Computed values

r2SCAN+rVV10 gives the rubidium lanthanum plutonium selenide Rb2LaPuSe4 in No. 10 a magnetization of 0.22 T.

r2SCAN+U predicts that TaVF6 in R-3m has a magnetization of 0.18 T.

r2SCAN+U gives the lithium iron oxide Li6FeO4 in No. 137 a magnetization of 0.47 T.

DFT (r2SCAN) predicts that the cerium yttrium sulfide CeYS2 in No. 166 has a magnetization of 0.16 T and a degree of spin polarisation at the Fermi energy of 22 %.